Computed values

HSE06 gives MgCd3OTe3 [Pm, No. 6] a formation energy per atom of -0.72 eV atom⁻¹.
rMS-RPBEl predicts that CdTaN2 [P4/mmm, No. 123] has a formation energy per atom of 0.23 eV atom⁻¹.
r2SCAN gives Zr2Pt2GaSb [I-42d] a formation energy per atom of -1.15 eV atom⁻¹.
LDA gives CsCl-type CoSi a formation energy per atom of -0.53 eV atom⁻¹. Measurements on CoSi (P213) find a formation enthalpy of -100 kJ/mol (298 K).
r2SCAN gives Ta2Ti3CN4 [P3m1, No. 156] a formation energy per atom of -1.25 eV atom⁻¹.
SevenNet-l3i5 (machine-learned potential) gives K4OBrI [I4mm] a formation energy per atom of -1.47 eV atom⁻¹.
AM05 predicts that Ga3AlSb3As [Cm, No. 8] (remark: doubtful: it includes the strain energy of another functional's geometry) has a formation energy per atom of -0.16 eV atom⁻¹.
PET-MAD-S 1.6 (machine-learned potential) gives Fr2AgScBr2Cl4 [I4/mmm, No. 139] a formation energy per atom of -2.01 eV atom⁻¹.
SCAN gives Nb4InAlC2 [P-6m2] a formation energy per atom of -0.57 eV atom⁻¹.
PET-MAD-S 1.6 (machine-learned potential) gives ZrIrP [P-62m] a formation energy per atom of -1.21 eV atom⁻¹.
r2SCAN gives Hf2AuC [R3m, No. 160] a formation energy per atom of -0.77 eV atom⁻¹.
HSE06 predicts that Cr7Ge [Pm-3, No. 200] has a formation energy per atom of 0.97 eV atom⁻¹.
MS2 gives SrCa3O8 [P2, No. 3] (remark: doubtful: it includes the strain energy of another functional's geometry) a formation energy per atom of -2.15 eV atom⁻¹.
PET-MAD-S 1.6+D3(BJ) (machine-learned potential) gives Be2SnSiAs4 [I-4] a formation energy per atom of -0.26 eV atom⁻¹.
HSE06 predicts that Ba2CoGa [R3m] has a formation energy per atom of 0.14 eV atom⁻¹.
BEEF-vdW gives TiPd3Au2 [Cmmm] a formation energy per atom of -0.40 eV atom⁻¹.
HSE06 gives Sr4As [Pm-3m, No. 221] a formation energy per atom of -0.54 eV atom⁻¹.
r²SCAN-L predicts that RbNbSe3 [Cmc21, No. 36] (remark: doubtful: it includes the strain energy of another functional's geometry) has a formation energy per atom of -1.08 eV atom⁻¹.
vdW-DF predicts that Ca2Na2SeTeF2 [P4mm, No. 99] has a formation energy per atom of -2.39 eV atom⁻¹.
PBEsol gives HfTi2Mo [Immm, No. 71] a formation energy per atom of -0.07 eV atom⁻¹.
PBEsol gives GaAsO4 [I-4] a formation energy per atom of -1.54 eV atom⁻¹. In the lab, GaAsO4 (P3121) shows a formation enthalpy of -240.6 kcal/mol (298 K).
PET-OMat-S (machine-learned potential) gives ZrNiGe [P63mc, No. 186] a formation energy per atom of -0.78 eV atom⁻¹.
HSE06 predicts that Sr2LaTaO6 [C2/m, No. 12] has a formation energy per atom of -3.22 eV atom⁻¹.
optB88-vdW gives Hf2Ge [I4/mcm, No. 140] a formation energy per atom of -0.64 eV atom⁻¹.
r²SCAN+D4 gives Ag3SO4F [P-43m, No. 215] a formation energy per atom of -1.05 eV atom⁻¹.
r2SCAN predicts that Cu2ZnHfSe4 [I-42m, No. 121] has a formation energy per atom of -0.75 eV atom⁻¹.
r2SCAN gives Y3IrNi2Al3 [P-62m] a formation energy per atom of -0.71 eV atom⁻¹.
rev-vdW-DF2 gives TiGeO4 [Pmn21] (remark: doubtful: it includes the strain energy of another functional's geometry) a formation energy per atom of -2.51 eV atom⁻¹.
PBEsol gives Ni2CuIn [I4/mmm, No. 139] a formation energy per atom of -0.09 eV atom⁻¹.
LDA gives Ag3CuNi2Sn2 [Amm2] (remark: doubtful: it includes the strain energy of another functional's geometry) a formation energy per atom of 0.10 eV atom⁻¹.
rVV10 predicts that Y2N [R-3m, No. 166] has a formation energy per atom of -1.16 eV atom⁻¹.
LDA+SOC gives Mg2CdHgSSe3 [Amm2, No. 38] (remark: doubtful: it includes the strain energy of another functional's geometry) a formation energy per atom of -0.83 eV atom⁻¹.